Calculated properties

| compound | symmetry | case | theory | remark | result |
|---|---|---|---|---|---|
| monoclinic FeRhPt4 | No. 10 | - | r²SCAN | - | G 84 GPa; tensile modulus 225 GPa |
| trigonal CuZnTi4N3 | No. 156 | - | r²SCAN | - | density 5.89 g/cm³; crystal binding energy relative to isolated atoms 5.61 eV per atom; N(EF) 0.296 per eV per atom |
| hexagonal ErMgAu | No. 189 | - | r²SCAN | - | density 9.79 g/cm³; energy above the lowest-energy combination of other phases -40 meV per atom; N(EF) 0.66 per eV per atom |
| rhombohedral YMg16Si7O31F | No. 160 | - | r2SCAN0 | - | computed E_gap 8.04 eV |
| CsLi2Ba2Pt2 | I4/mmm | (001) surface | r2SCAN+rVV10 | - | surface energy γ 0.10 J m-2 |
| triclinic K2(NO2)(NO3) | No. 2 | - | r²SCAN | - | incompressibility 18 GPa |
| orthorhombic KEr2CuS4 | No. 63 | - | r²SCAN | - | G 37 GPa; tensile modulus 92 GPa |
| (105) ThCr2Si2-type NdCo2Si2 surface | - | no spin | r²SCAN | - | surface energy γ 1.82 J m-2 |
| tetragonal Ta4C5 | No. 87 | - | r²SCAN | the magnetic order is undecided | magnetization M 0.00 μB/atom |
| rhombohedral Ag2Ta4O11 | No. 167 | - | r2SCAN+rVV10 | - | incompressibility 191 GPa |
| trigonal Ti4NbSe8 | No. 164 | - | HSE06 | - | computed E_gap 0.00 eV |
| triclinic AlTi3O8 | No. 2 | - | r2SCAN+U | - | G 59 GPa; tensile modulus 160 GPa |
| W3MoO12 | P-1 | no spin | r2SCAN+U+rVV10 | - | mean atomic volume 12.7 Å³/atom |
| Rb2CuAs | Cmcm | - | r²SCAN | - | computed E_gap 1.31 eV |
| hexagonal ThMg35B72 | No. 191 | - | LDA | - | density 3.06 g/cm³; energy above the lowest-energy combination of other phases 24 meV per atom; N(EF) 0.23 per eV per atom |
| orthorhombic Y5HfAl3Si6 | No. 44 | - | r²SCAN | - | G 69 GPa; tensile modulus 169 GPa |